First-principles data

[DFT-r2SCAN] SrCu2GeS2Se2 (space group C2): min. optical phonon freq. at Γ (imag. as negative) = 49.41 cm-1